* OH-terminated amorphous Al<sub>2</sub>O<sub>3</sub> (7.2 OH nm⁻²), reaction [C11H19O2]* + Mo(CO)6 → [C11H19O2]Mo(CO)5* + CO at a full inhibitor layer of 2,2,6,6-tetramethyl-3,5-heptanedione (enol) (bound by Hthd + OH* → C11H19O2* + H2O; 1.8 per nm²), less one molecule per cell,, 1.11 nm² cell, gas at 10 Pa: transition-state theory on optB88-vdW//r2SCAN+rVV10 (remark: not checked against measurements; one patch of a glass that a learned potential made; the slab has a lower form; with estimated vibrations) lg(k/s⁻¹) for the reaction starting from the adsorbed state, 250 °C -5.7
* amorphous Si3N4 with 4.3 NH2 and 4.3 NH per nm², reaction RuO4 → RuO4* (in which the surface's Si-N bond parts) at a full inhibitor layer of 1,2,4-triazole (bound by triazole + NH2* → C2H2N3* + NH3; 3.4 per nm²), less one molecule per cell,, 1.16 nm² cell, gas at 10 Pa: transition-state theory on rev-vdW-DF2//r2SCAN+rVV10 (remark: not checked against measurements; from a constrained structure, not a true saddle; its edge-sharing tetrahedra may be unusually reactive; one patch of a glass that a learned potential made; the slab has a lower form; with estimated vibrations) lg(k/s⁻¹) for the reaction starting from the adsorbed state, 250 °C -21.3